DFT results

Crystal	System	Functional	Remark	On-site force constant of Zn (softest direction) [eV/Å²]	On-site force constant of Zn (intermediate direction) [eV/Å²]	On-site force constant of Zn (stiffest direction) [eV/Å²]
corundum-type Ga2O3	Zn_Ga, charge state +1, 2 unpaired electrons	PBEsol	sensitive to a small gap between the defect's levels	10.4	13.8	13.8